DFT results

TaMoN2 (space group P-6m2) / PET-OMAD-S (machine-learned potential) / lowest optical phonon at the zone centre (negative if imaginary) 154.6 cm⁻¹
KLuZr2O6 (space group Pmm2) / MACE-MPA-0 (machine-learned potential) (remark: without LO-TO splitting) / highest zone-center phonon frequency 721 cm-1
HfSnO4 (space group Cmmm, #65), P = 8 GPa / r2SCAN meta-GGA / density 8.408 g/cm³ / mean distance to the nearest neighbour 2.043 Å / shortest distance from Sn to another atom 2.033 Å
NbPt2Se4Te2 (space group C2/m, #12) / DFT (PBEsol) / mean distance from the Nb site to its 6 nearest neighbours 2.651 Å
In3Cu5O4 (space group Cm, #8) / MACE-MPA-0 (machine-learned potential) / lowest optical phonon at the zone centre (negative if imaginary) -82.26 cm⁻¹
WGeSi (space group I4mm, #107), uniaxial strain ∥ [110]: -3.6%, transverse dimensions constant / DFT (PBE) / density of states within about 0.2 eV of the Fermi level 0.186 states/eV per atom / mean Fermi velocity 4.845 10⁵ m/s / energy relative to the unstrained cell 27.73 meV/atom / uniaxial stress, positive in tension -17.62 GPa
BiMn2SbO6 (space group R3, #146), +2.25% (0001) biaxial strain / DFT (PBEsol) (remark: doubtful) / energy relative to the unstrained cell 9.967 meV/atom
Mg2ZnO3 (space group P-3m1), +2% biaxial strain in the (0001) plane / DFT-LDA / energy relative to the unstrained cell 8.382 meV/atom / mean in-plane stress, positive in tension 7.414 GPa
V2WMoS8 (space group P-6m2, #187), uniaxial strain ∥ [1-100]: +2%, transverse dimensions constant / PBE+D3(BJ) / net magnetic moment 0.13 μB/atom
LiBF4 (space group Cmcm, #63) / DFT (PBEsol) (remark: without LO-TO splitting) / highest zone-center phonon frequency 1091 cm-1
C, two-dimensional crystal, uniaxially strained in-plane by +1.2%, normal to a shortest lattice vector / SCC-DFTB+LJ (tight binding) / energy relative to the unstrained cell 4.586 meV/atom / uniaxial stress, positive in tension 4.591 N/m
Cd3MgZn2O6 (space group P31m, #157), uniaxially strained by +0.5% along [11-20] / MACE-MPA-0 (machine-learned potential) (remark: without LO-TO splitting) / highest zone-center phonon frequency 522 cm-1
W2MoS4Se2 (space group P3m1, #156), uniaxially strained by +2% along [0001] / PET-OMat-S+D3(BJ) (machine-learned potential) / volume 18.7 Å³/atom
zinc-blende SnC (space group F-43m) / DFT (PBE) / formation energy 0.75 eV/atom
La2NiP2Se (space group P-6m2, #187) / DFT-LDA / calculated band gap 0.00 eV
sphalerite (ZnS) / GW (G₀W₀@PBE) / calculated band gap 3.36 eV; vs experiment: band gap = 3.54 eV (β, 300 K)
PbTiO2Se (space group Pmm2, #25) / rev-vdW-DF2 (remark: doubtful: the gap is so narrow that the bands may be crossed or inverted) / calculated smallest direct gap 1.151 eV
MnFeAs2O6 (space group Cm, #8) / LAK / net magnetic moment 0.88 μB/atom
Ta2WN3 (space group P-6) / MACE-MPA-0 (machine-learned potential) / lowest optical phonon at the zone centre (negative if imaginary) 34.85 cm⁻¹
HfVS4, two-dimensional crystal, uniaxially strained in-plane by +1.6%, normal to a shortest lattice vector / r2SCAN+rVV10 / work function 6.25 eV
AuZn (space group P63/mmc) / PET-OMat-S (machine-learned potential) / lowest optical phonon at the zone centre (negative if imaginary) 69.90 cm⁻¹
KBa2Ni3O6 (space group Fmmm) / PBE+U / formation energy -1.70 eV/atom
WMo3S6Se2 (space group P3m1, #156), +2% (0001) biaxial strain / PET-OMAD-S+D3(BJ) (machine-learned potential) / energy relative to the unstrained cell 11.72 meV/atom / mean in-plane stress, positive in tension 5.398 GPa
Na3AsSe3 (space group P2_13, #198), -1.2% (001) biaxial strain / HSE03 (remark: doubtful: the k-points may have missed a band edge, or a crossing of bands) / calculated band gap 2.69 eV